Computed values

PBEsol run on Mo monomer on a monolayer of Zn strained pseudomorphically to Cu(100) (remark: not checked against measurements; the adatom is metastable, as it's lower once it enters or rearranges the surface; the adatom is partly embedded, or the surface buckles under it; the added element's arrangement is assumed) finished: hopping barrier along the easiest diffusion direction = 0.421 eV
rev-vdW-DF2 run on CH₃CCCCH₃(a) → CH₃CC(a) + CH₃C(a), NiAl(110), Al/Ni termination (remark: this method missed its lab check) finished: ETS − EIS, with the adsorbed reactant as initial state = 1.31 eV
optB88-vdW//r2SCAN+rVV10 run on clean TiN(100), reaction Ru(EtCp)2 → C14H17Ru* + H* (by C-H scission, on the surface's metal atoms; Ru(EtCp)2 = bis(ethylcyclopentadienyl)ruthenium) at a full inhibitor layer of hexamethyldisilazane (bound by SiMe3(NHSiMe3) → Si2C6H18N* + ½ H2; 1.7 per nm²), less one molecule per cell,, 1.78 nm² cell (remark: not checked against measurements; from a constrained structure, not a true saddle) finished: transition-state level, with the zero of energy at the separated reactants = -0.35 eV, Ea from the adsorbed state = 1.15 eV, TS energy on the inhibited surface relative to that on the uninhibited surface, each at its best site = -0.57 eV
r²SCAN run on underdense amorphous InGaZnO₄ of density 4.75 g/cm³, Ga atom (bonded to 4 O; 3.85 Å from the defect) at an O vacancy holding one H (charge +1; as H on metal; the missing O was bonded to 2 In and 1 Ga; nearest metals Ga at 1.8 Å, In at 2.3 Å, In at 2.4 Å, Ga at 3.3 Å and Zn at 3.4 Å) (remark: not checked against measurements; a learned potential made the glass; without the cell's charged background, about 0.2 eV higher per unit of positive charge; with the core hole its sign may differ) finished: initial-state Ga 1s binding energy relative to the average for gallium in the defect-free film = 0.59 eV, initial-state Ga 1s core-level binding energy shift relative to the same atom in the defect-free structure = 0.15 eV
rev-vdW-DF2 run on Cu substituting for one Mo atom at a depth of 4.1 Å in Si-terminated Mo₃Si(110) finished: height of Cu relative to the top atomic plane of the clean surface = -4.13 angstrom, displacement Δr of Cu from its nominal lattice site = 0.07 angstrom, Cu–Mo NN distance = 2.47 angstrom, Cu–Si NN distance = 2.66 angstrom, Bader charge on Cu = -0.10 e, maximum displacement of the host atoms = 0.06 angstrom
optB86b-vdW run on a 4-layer stack of WS2 in AbA BcB CbC AcA stacking, sites lettered from the bottom, anions in capitals (remark: not checked against measurements) finished: a (fixed at the monolayer value) = 3.168 angstrom, Eb per interface = 25.16 meV Å⁻², electrostatic potential offset between vacuum plateaus (top minus bottom) = 0.0 mV, out-of-plane dipole moment per unit area P_2D (positive upward) = 0.000 pC/m
transition-state theory on HSE06-D3(BJ)//r2SCAN+rVV10 with a ωB97M-V cluster correction run on Si₀.₅Ge₀.₅(100) with each Si–Ge dimer capped by OH at Si and H at Ge, alternating sides along the row, etch step (*Ge)(*GeH)(*Si)Si(OH) + HCl(g) → (*Ge)(*GeH)SiCl(OH) + *SiH (HCl breaking the Si-Si back bond), at the Si that starts bonded to O at 1.66, Si at 2.36, Ge at 2.40 and Ge at 2.47 Å, whose 2.36 Å bond breaks, 1.22 nm² cell (remark: r2SCAN+rVV10 missed its lab check on barriers; a lower path may exist; one random arrangement of the alloy) finished: log10 of the reaction rate per free site in s⁻¹ from the gas phase at 1 Torr and 25 °C = -17.4, log10 of the reaction rate per free site in s⁻¹ from the gas phase at 1 Torr and 250 °C = -9.0, log10 of the reaction rate per free site in s⁻¹ from the gas phase at 1 Torr and 600 °C = -4.4, log10 of the rate constant in s⁻¹ for passage from the adsorbed state through the TS at 25 °C = -14.5, log10 of the rate constant in s⁻¹ for passage from the adsorbed state through the TS at 250 °C = -2.9, log10 of the rate constant in s⁻¹ for passage from the adsorbed state through the TS at 600 °C = 3.2
transition-state theory on RPBE with PBEsol's prefactor run on lone Co adatom on stepped Pt(111) at the B step (triangular microfacet) (remark: the same calculation in r2SCAN+rVV10 missed its lab check on barriers) finished: jump rate per path over the step edge to the lower terrace at 25 °C = 290000 s⁻¹, jump rate per path over the step edge to the lower terrace at 100 °C = 7.5e+06 s⁻¹, jump rate per path over the step edge to the lower terrace at 250 °C = 3e+08 s⁻¹, jump rate per path over the step edge to the lower terrace at 400 °C = 2.3e+09 s⁻¹
r2SCAN+rVV10 run on zero-bias MIM junction of FE Hf₀.₅Zr₀.₅O₂(001) (Pca2_1) with Mo(110) on both sides, 8 cation planes thick, ordered alloy, bcc Mo strained to fit the film, abrupt single-domain model, polarization counted from cubic fluorite, polarized from bottom to top, with one O vacancy between cation planes 3 and 4 from the bottom, on a site that is threefold in the bulk, one per 79 Å², neutral cell, planes counted from the interface that the polarization points away from (remark: not checked against measurements; the defect is spread over several sites) finished: cation–anion polar displacement along the film normal in cation plane 2 = 0.12 angstrom, cation–anion polar displacement along the film normal in cation plane 3 = 0.18 angstrom, cation–anion polar displacement along the film normal in cation plane 4 = 0.31 angstrom, cation–anion polar displacement along the film normal in cation plane 5 = 0.32 angstrom, cation–anion polar displacement along the film normal in cation plane 6 = 0.33 angstrom, cation–anion polar displacement along the film normal in cation plane 7 = 0.33 angstrom
r2SCAN+rVV10 run on densified form of amorphous SiO₂, one NO molecule, at one cell's bottleneck, in a ring of 8 Si and 8 O atoms, centred 1.93 Å from the nearest atom of the undisturbed glass, closest contact O to O 2.39 Å, at the transition state (remark: the glass is a bond-switching model; the search can miss sites where the gas takes an electron or reacts) finished: ω_harm of the guest (highest mode, fixed host) = 1970 cm-1, guest harm. vib. freq. (2nd highest, glass fixed) = 350 cm-1, 3rd highest harmonic frequency of the guest (host atoms fixed) = 270 cm-1, 4th highest harmonic frequency of the guest (host atoms fixed) = 230 cm-1, 5th highest harmonic frequency of the guest (host atoms fixed) = 160 cm-1
r2SCAN with HSE06 band edges run on wurtzite InN (space group P63mc), interstitial O (remark: a lower state may be missing; a further charge may be stable; this method missed its lab check) finished: lowest stable charge state q = 0.00 e
transition-state theory on HSE06-D3(BJ)//r2SCAN+rVV10 run on model native oxide of Cu: Cu₂O(100), bridging OH coverage 5.6 per nm², H2O adsorbed on a full inhibitor layer of butanethiol (bound by BuSH + OH* → C4H9S* + H2O; 5.6 per nm²), 1.43 nm² cell (remark: r2SCAN+rVV10 missed its lab check on layers' densities and losses) finished: Arrhenius Ea for molecular desorption at 250 °C = 0.02 eV, log10 of the rate coefficient for molecular desorption in s⁻¹ at 150 °C = 12.8, log10 of the rate coefficient for molecular desorption in s⁻¹ at 250 °C = 12.9, log10 of the rate coefficient for molecular desorption in s⁻¹ at 350 °C = 12.9, log10 of the rate coefficient for molecular desorption in s⁻¹ at 450 °C = 12.9
r²SCAN run on Si (space group Fd-3m), Au on Si's site at the 90° Shockley partial, Burgers vector 1/6⟨112⟩, line along ⟨110⟩, glide plane (111), core structure: glide set, with the double-period reconstruction, one defect per 15.4 Å of line (remark: this method missed its lab check; may be wrong, to judge by measurements) finished: defect–dislocation binding energy at midgap EF, q = -1 at the core and q = 0 in the bulk, positive for attraction = 1.35 eV
r2SCAN + dilute-defect thermodynamics run on CoSi (space group P213), 0.2 at.% excess Si (remark: this method missed its lab check on diffusion in compounds; a lower path may exist) finished: effective activation energy for divacancy-mediated diffusion at 300 °C (formation + migration) = 3.77 eV
r2SCAN+rVV10 run on amorphous Al₂O₃ with 7.2×10¹⁴ OH/cm², reaction O-H* + WOCl4 → O-WOCl3* + HCl, 1.11 nm² cell (remark: not checked against measurements; one patch of a glass that a learned potential made; other bonds change too; the slab has a lower form) finished: reaction energy before product desorption, relative to the separated reactants = -1.77 eV, reaction energy between isolated reactants and isolated products = -1.25 eV, desorption energy of the gaseous by-product = 0.52 eV
harmonic transition-state theory on rev-vdW-DF2 run on reaction Cu(acac)2* → Cu(CH3C(O)CHC(CH2)O)(acac)* + H* on Al-terminated θ-CuAl2(001), acac: acetylacetonate (remark: this method missed its lab check on barriers; a bond is so stretched that an adsorbate may be little more than its pieces; it probably has a faster way to split) finished: log10 of the forward rate coefficient in s⁻¹ at 200 °C = 4.6, log10 of the forward rate coefficient in s⁻¹ at 300 °C = 6.1, log10 of the forward rate coefficient in s⁻¹ at 400 °C = 7.2